Task: estimate the VASP (PBEsol, Makov-Payne) result for threefold-coordinated oxygen vacancy adjacent to Nb and La in HfO$_{2}$ at Δμ(O) = −4 eV.
Answer: thermodynamic trap depth for the first electron 1.78 eV, defect relaxation energy for the first captured electron 0.903 eV, optical trap energy of the first electron 2.68 eV, U parameter of the defect centre 0.453 eV and binding energy (BE) 1.08 eV